Compound; Case; Functional; Remark; ¹⁷O quadrupole coupling C_Q (eQV_zz/h) [MHz]
low-density a-InGaZnO4 model with ρ = 5.24 g·cm⁻³; O atom (bonded to 2 Ga and 1 Zn at 1.82 to 1.97 Å), defect-free, quenched sample 8; LAK on r²SCAN geometries; "such values missed their lab check; a learned potential made the glass"; 4.41
amorphous In2O3; "O atom (bonded to 3 In; 3.09 Å from the defect) at interstitial H (charge +1; as a hydroxyl; nearest metals In at 2.6 Å, In at 2.6 Å, In at 2.9 Å, In at 3.0 Å and In at 3.2 Å)"; HSE06 on r²SCAN geometries; "such values missed their lab check; a learned potential made the glass"; -2.60